Simulation summary

HSE06 hybrid DFT gives an O vacancy near the monoclinic-HfO2(001)/amorphous-SiO2 interface (0.7 Å into the monoclinic HfO2 from interface 1, at a site bonded to 2 Hf) (remark: one site in one model; this method missed its lab check) an optical charge-transition level (+1 → 0) above EV of m-HfO2 of 5.65 eV, a relaxation energy after the vertical transition from charge +1 to 0 of 1.13 eV, an optical charge-transition level (0 → +1) above EV of m-HfO2 of 3.28 eV, a relaxation energy after the vertical transition from charge 0 to +1 of 1.23 eV and a configuration coordinate displacement ΔQ for the +1/0 transition of 4.7 amu^½ Å.
B2GP-PLYP-D3(BJ)//ωB97X-D3(BJ) predicts that the electron-induced loss of a singly charged hydrogen cation from gas-phase SnHCl leaving neutral SnCl and 2 free electrons (remark: not checked against measurements) has a thermodynamic threshold energy at 0 K of 16.00 eV.
r2SCAN ΔSCF on r2SCAN+rVV10 geometries gives a Cl atom (bonded to Zr, and to 2 Hf of the surface) of intact adsorbed ZrCl4 on OH-terminated m-HfO2(-111) (terminal OH: 2.3 nm⁻², bridging OH: 2.3 nm⁻²) (coverage 0.76 per nm²) (remark: not checked against measurements; at best metastable, as a reacted form is lower; a bond of the surface opens) an EB(Cl 2p3/2) − EB(Cl 2p3/2, Cl bonded to Zr in ZrCl4 gas) of -2.46 eV, a Cl 2p3/2 initial-state shift vs. Zr-bound Cl in ZrCl4(g) of -1.11 eV and a final-state relaxation contribution to the Cl 2p3/2 chemical shift from chlorine bonded to zirconium in the free ZrCl4 molecule of -1.35 eV.
optB88-vdW//rev-vdW-DF2 predicts that the reaction 1/2 [RuF5]2(g) + 5/6 B2H6(g) → Ru(s) + 5/3 BF3(g) + 5/2 H2(g) (remark: this method missed its lab check, putting depositions too far uphill) has an electronic energy change of the reaction, ΔE of -8.50 eV, a Gibbs free energy of reaction at 200 °C and 1 bar partial pressure of each gas of -10.45 eV, a Gibbs free energy of reaction at 300 °C and 1 bar partial pressure of each gas of -10.80 eV and a Gibbs free energy of reaction at 400 °C and 1 bar partial pressure of each gas of -11.15 eV.
r2SCAN meta-GGA gives S_N in Si2CN4 (silicon carbodiimide nitride) (space group Aea2) (on the 8b site with 1 C neighbours at a mean 1.21 Å) a Q_Bader(S), q = +1 of 0.18 e, a Q_Bader(S), q = 0 of -0.53 e and a Q_Bader(S), q = -1 of -1.33 e.
r2SCAN meta-GGA gives a Zn atom (with a share of the trapped electrons; neighbours O at 2.05, 2.14 and 2.14 Å; nearest metal Ga at 2.46 Å; 2.31 Å from the defect) at interstitial H (charge -1; as a hydroxyl; nearest metals Ga at 2.3 Å, Zn at 2.3 Å, Zn at 2.4 Å, Zn at 2.6 Å and Zn at 2.7 Å) in amorphous Ga-Zn oxide (Ga:Zn = 1:2) (remark: a learned potential made the glass; metals trap two of the electrons, and in HSE06 such forms are almost never as stable as charge +1; includes a lasting rearrangement of the glass) a number of s electrons gained within the atom's sphere on introducing the defect of 0.07.
ωB97M-V/SMD//B3LYP-D4 with no outer waters gives aqueous [Ni(NH2OH)2(H2O)4]²⁺ (octahedral, triplet, ligand bound by 2 amine N, protonated at O on N ×2; ligand, in any protonation state: hydroxylamine) a WBI of the Ni–N bond to the ligand's amino group of 0.22, a lowest Ni–OH2 Wiberg bond index of 0.15 and a highest WBI among the Ni–H2O bonds of 0.16.
r2SCAN meta-GGA predicts that an O atom (bonded to 3 In and 1 Zn; 3.17 Å from the defect) at an O vacancy holding one H (charge +1; as H on metal; the missing O was bonded to 3 In; nearest metals In at 2.0 Å, In at 2.2 Å, In at 2.3 Å, Ga at 3.2 Å and Zn at 3.6 Å) in low-density amorphous InGaZnO4 (4.75 g/cm³) (remark: not checked against measurements; a learned potential made the glass; without the cell's charged background, about 0.2 eV higher per unit of positive charge; with the core hole its sign may differ) has an O 1s BE shift (initial state only) vs. mean O BE of the defect-free film of 0.27 eV and a change in the atom's initial-state O 1s binding energy on introducing the defect of 0.16 eV.
ωB97M-V//ωB97X-D3(BJ) predicts that the gas-phase dissociation Si(NEtMe)(OMe)2 → Si(NEtMe)(OMe) + OCH3 (remark: not checked against measurements) has a dissociation energy at 0 K of 2.58 eV.
r2SCAN meta-GGA gives an O atom (bonded to 3 In at 2.03 to 2.11 Å) in amorphous In2O3 (defect-free, quenched sample 2) (remark: such values missed their lab check; a learned potential made the glass) an oxygen-17 quadrupolar coupling C_Q of 3.62 MHz and a η (EFG) of 0.62.
HSE06 + Boltzmann transport with a constant mean free path gives BaIr2Si2 (space group P21/c) (r2SCAN structure, axes b < c < a) (remark: not checked against measurements) a transverse orbital magnetoresistance ratio averaged over three axes for field times mean free path of 100 T nm of 1.6 %, a transverse orbital magnetoresistance ratio averaged over three axes for field times mean free path of 1000 T nm of 48 %, an orbital LMR at B × MFP = 100 T nm (mean of three axes) of 0.78 % and an orbital LMR at B × MFP = 1000 T nm (mean of three axes) of 15 %.
HSE06 on r2SCAN geometries predicts that an O atom (bonded to 1 In, 1 Ga and 1 Zn; to 1 In, 1 Ga and 2 Zn without the defect; 2.99 Å from the defect) at interstitial H (charge -1; as a hydroxyl; nearest metals Zn at 2.4 Å, Zn at 2.5 Å, In at 2.5 Å, In at 2.9 Å and In at 3.3 Å) in In-Ga-Zn oxide (amorphous, 5:1:3 metal atomic ratio) (remark: such values missed their lab check; a learned potential made the glass; it may ionize in a larger cell; metals trap two of the electrons, and in HSE06 such forms are almost never as stable as charge +1; includes a lasting rearrangement of the glass) has an oxygen-17 quadrupolar coupling C_Q of 6.16 MHz.
rev-vdW-DF2 predicts that atomic N adsorbed on Ru/Si-terminated CsCl-type RuSi(110) has a d_min(N–Si), adsorbate N to surface Si of 1.73 Å and a d_min(N–Ru), adsorbate N to surface Ru of 1.98 Å.
transition-state theory on r2SCAN+rVV10 gives (cyclopentadienyl)tris(dimethylamido)hafnium adsorbed on amorphous Si2N2O with 1.7 NH2, 3.4 OH and 3.4 NH per nm² (1.18 nm² cell) (remark: not checked against measurements; one patch of a glass that a learned potential made; the slab has a lower form) an activation energy for molecular desorption from the Arrhenius equation at 250 °C of 0.91 eV, a log10 of the pre-exponential factor for molecular desorption in s⁻¹ at 250 °C of 19.5, a common logarithm of k_des in s⁻¹ for the molecularly adsorbed species leaving intact at 150 °C of 8.6, a common logarithm of k_des in s⁻¹ for the molecularly adsorbed species leaving intact at 250 °C of 10.7, a common logarithm of k_des in s⁻¹ for the molecularly adsorbed species leaving intact at 350 °C of 12.1 and a common logarithm of k_des in s⁻¹ for the molecularly adsorbed species leaving intact at 450 °C of 13.1.
LC-ωPBE-D3(BJ)/SMD//B3LYP-D4 with no outer waters predicts that the aqueous conversion of [VO2(H3PO4)(H2O)3]⁺ (distorted octahedral, singlet, ligand bound by 1 phosphoryl O, protonated at phosphoryl O ×3) to [VO(H2PO4)(OH)(H2O)3]⁺ (octahedral, singlet, ligand bound by 1 phosphoryl O, protonated at phosphoryl O ×2) (balanced by liquid water; ligand, in any protonation state: phosphate) (remark: not checked against measurements) has a Gibbs energy change under standard-state conditions at 25 °C of 5.5 kJ mol⁻¹.
PBEsol ΔSCF on r2SCAN+rVV10 geometries gives a surface N atom (bonded to 4 Ga; 0.8 Å below the surface's top heavy atom; N-Ga 1.88 to 1.99 Å; one of 9 alike) of GaN(0001), with H on three in four of the top Ga atoms (remark: its lab check passed, but had no case like this; the slab has an unscreened polarization field) a N 1s BE (vs. E_vac, one-point calibration to experiment) of 402.97 eV.
HSE06-D3(BJ)//r2SCAN+rVV10 with a ωB97M-V cluster correction gives the reaction Cl* + H* → HCl(g) (recombinative desorption) at neighbouring atoms of two dimers in one row (Si-Cl and Si-H) on otherwise hydrogen-covered Si0.75Ge0.25(001)-(2×1) surface (2.41 nm² cell) (remark: r2SCAN+rVV10 missed its lab check on barriers; a lower path may exist; one random arrangement of the alloy; the saddle may be that of another motion) a barrier height of 3.26 eV, a reverse barrier from the adsorbed products of 0.05 eV and a max(Ej − Ei) over all states i and later states j of the reaction path, including the desorbed state of 3.26 eV.
transition-state theory on optB88-vdW//r2SCAN+rVV10 predicts that HfCl4 adsorbed on a full inhibitor layer of 3-hexyne (bound by hexyne → C6H9* + ½ H2; 3.4 per nm²) on clean (0001) facet of Co (1.47 nm² cell) (remark: not checked against measurements; with estimated vibrations) has a common logarithm of k_des in s⁻¹ for the molecularly adsorbed species leaving intact at 150 °C of 11.4, a common logarithm of k_des in s⁻¹ for the molecularly adsorbed species leaving intact at 250 °C of 12.4 and a common logarithm of k_des in s⁻¹ for the molecularly adsorbed species leaving intact at 350 °C of 13.1.
HSE06 on r2SCAN+rVV10 geometries gives Y-doped polar orthorhombic Hf0.5Zr0.5O2 (Pca2₁) with Y on 6.25% of cation sites and charge-compensating vacancies on 1.56% of O sites (clamped to the polar phase's (111) plane at +3% biaxial strain, in its own lowest orientation, one quasi-random Hf15Zr15Y2O63 cell) (remark: not checked against measurements) a computed band gap (counting any defect levels) of 4.99 eV.
PBEsol + Boltzmann transport with a constant mean free path predicts that the Ca-Pd-Cd compound CaPdCd (space group Pnma) (r2SCAN structure, axes b < a < c) (remark: not checked against measurements) has a transverse orbital magnetoresistance ratio averaged over three axes for field times mean free path of 100 T nm of 3.4 %, a transverse orbital magnetoresistance ratio averaged over three axes for field times mean free path of 1000 T nm of 63 %, an orbital LMR at B × MFP = 100 T nm (mean of three axes) of 1.8 % and an orbital LMR at B × MFP = 1000 T nm (mean of three axes) of 26 %.
harmonic transition-state theory on RPBE//rev-vdW-DF2 gives the reaction Co(C2H5)Cl* → CoCl* + C2H5* on Al/Co-terminated CoAl(110) (remark: the program warned about an electronic state) a log10 k_fwd (s⁻¹) at 200 °C of 9.8, a log10 k_fwd (s⁻¹) at 300 °C of 10.2, a log10 k_fwd (s⁻¹) at 400 °C of 10.5 and a lg(k_rev/s⁻¹) at 300 °C, site-normalised, unit coverages of 7.8.
GGA-PBEsol predicts that a single zinc adatom on one pseudomorphic layer of Zn on Cu(100) (remark: the same calculation in r2SCAN+rVV10 missed its lab check on metal adatoms; the added element's arrangement is assumed) has an Ead, free-atom reference (negative for exothermic adsorption) of -0.977 eV.
r2SCAN+rVV10 gives ZrCl4 on an unpassivated Ge(100) wafer surface, p(2×2) with buckled dimers (coverage 0.78 per nm², intact) (remark: this method missed its lab check) an Ead (negative values indicate attraction to the surface) of -1.25 eV.
rev-vdW-DF2 gives θ-CuAl2(001) slab with Al termination and a CN adsorbate layer (1.46 nm² cell) (remark: the surface itself rearranges; lies above a mixture of thinner and denser layers in rev-vdW-DF2) a φ (coverage 5.5 nm⁻²) of 4.87 eV, a φ (coverage 8.2 nm⁻²) of 4.98 eV and a mean atoms-in-molecules (Bader) net charge per adsorbate at 8.2 per square nanometre of -1.83 e.